Simulation summary

At the AM05 level, the F_O defect in a sheet of NiO2 (1 in 24) (remark: doubtful: it includes the strain energy of another functional's geometry) shows a substitution energy of -0.64 eV.
At the DFT (PBEsol) level, As substituting for Sc in ScAlO3 perovskite (space group Pnma) (1 in 8) shows a substitution energy of 6.94 eV.
According to DFT (PBEsol), Sc substituting for Nb in NbAu2 (space group P6/mmm) (1 in 9) (remark: doubtful) has a substitution energy of -1.68 eV.
According to DFT-LDA, As substituting for Sb in CdInSbTe (space group R3m) (1 in 7) (remark: doubtful: it includes the strain energy of another functional's geometry) has a substitution energy of -0.17 eV.
According to DFT (PBEsol), the S_Sb defect in Ca2RaSb2 (space group P-3m1, no. 164) (1 in 12) has a substitution energy of -0.98 eV.
At the PET-OMat-S (machine-learned potential) level, Cu substituting for Ag (site 1 of 2) in PtAg3 (space group I4/mmm) (1 in 24) shows a substitution energy of 0.16 eV.
At the r2SCAN+rVV10 level, Sb substituting for S (site 2 of 4) in In7GaSe4S4 (space group P3m1) (1 in 12) shows a substitution energy of 2.50 eV.
According to r2SCAN+D3(BJ)-ATM, the S_O defect in orthorhombic antiperovskite Ba3SiO (1 in 8) has a substitution energy of 1.66 eV.
At the vdW-DF2 level, the As_Se defect in ordered Hg0.5Zn0.5Se0.25Te0.75 (space group R3m, no. 160) (1 in 4) shows a substitution energy of 1.14 eV.
According to DFT (PBEsol), the Mg_In defect in InCu3 (space group P63/mmc, no. 194) (1 in 6) has a substitution energy of -0.13 eV.
According to r2SCAN meta-GGA, Zr substituting for Hf in HfMoFe4 (space group F-43m) (1 in 4) has a substitution energy of 0.21 eV.
At the DFT (PBEsol) level, the W_Nb defect in V4NbTi (space group F-43m, no. 216) (1 in 4) shows a substitution energy of -0.24 eV.